{"compound": "Pb2Si2CGe3", "space_group": "Cmm2", "method": "PET-OMAD-S (machine-learned potential)", "ΔEf [eV/atom]": 0.44}
{"compound": "C16H8Br2N2O2", "space_group": "P21/c", "method": "r2SCAN+D3(BJ)", "ΔEf [eV/atom]": -0.15}
{"compound": "LiAlSiS4", "space_group": "I-4", "method": "HSE", "ΔEf [eV/atom]": -1.11}
{"compound": "Cu2ZnGeS2Se2", "space_group": "Fmm2", "method": "r²SCAN", "ΔEf [eV/atom]": -0.50}